Computed values

crystal & symmetry & case & theory & remark & result \\
\hline
sodium tetrachloroindate & #156 & - & LDA & doubtful: the cell is unstable against strain in DFT & elastic stiffness constant C11 29.41 GPa; elastic stiffness constant C12 52.54 GPa; elastic stiffness constant C13 20.86 GPa; elastic stiffness constant C33 36.85 GPa; elastic stiffness constant C44 13.95 GPa \\
Bi₂RuFeO₆ & #146 & -4.5% biaxial strain in the (0001) plane & PBE & - & magnetic moment per atom 0.40 μB/atom \\